Relaxed structures from a DFT study of Zn at the Σ3 (110) twist grain boundary in bcc Mo

They can include metastable forms and reference structures, such as a clean host or a free molecule. Learned potentials proposed many of the starting structures, and made any amorphous part.

A bicrystal and its third vector (Mo38Zn), relaxed in r2SCAN:
39
Lattice="7.7178 0 -0.0014 0 2.7287 -0.0024 -1.2992 -1.0551 29.0422" pbc="T T T"
Mo 3.853 1.379 0.01
Mo 1.271 0.439 0.082
Mo 6.435 2.293 0.075
Mo 5.139 0.458 2.272
Mo -0.008 1.365 2.286
Mo 2.567 2.28 2.274
Mo 1.279 0.453 4.498
Mo 3.851 1.371 4.492
Mo 6.421 2.279 4.503
Mo 5.134 0.456 6.727
Mo -0.009 1.372 6.734
Mo 2.564 2.278 6.725
Mo 3.842 1.373 8.948
Mo 6.422 2.275 8.949
Mo 1.277 0.456 8.966
Mo 5.131 0.457 11.157
Mo -0.012 1.342 11.19
Mo 2.579 2.28 11.167
Zn 6.449 -0.2 13.391
Mo 1.313 0.465 13.358
Mo 3.915 1.321 13.417
Mo -0.002 1.284 15.593
Mo 5.145 -0.547 15.69
Mo 2.598 0.335 15.699
Mo 1.266 -0.561 17.87
Mo 6.421 0.342 17.881
Mo 3.845 1.241 17.895
Mo 5.133 -0.566 20.107
Mo 2.556 0.337 20.105
Mo -0.016 1.247 20.097
Mo 1.266 -0.573 22.332
Mo 6.417 0.337 22.339
Mo 3.843 1.247 22.338
Mo 2.556 0.34 24.547
Mo 5.131 -0.576 24.56
Mo -0.019 1.25 24.558
Mo 1.273 -0.581 26.756
Mo 6.413 0.325 26.821
Mo 3.83 1.258 26.752
